Simulation summary

formula	space group	case	theory	remark	result
Co2Fe3Mn2	-	thin film exposing the (110) face, around 11 Å in thickness, indices relative to the ordered structure's axes, outermost Co exchanged for Pt	WC	-	N(E) within ~0.2 eV of EF 1.274 states/eV per atom; degree of spin polarisation around EF 1.31 %; maximum local spin moment 2.671 μ_B
PuCl3	P63/m	-	MVS	doubtful	N(E) within ~0.2 eV of EF 1.200 states/eV per atom; degree of spin polarisation around EF 100 %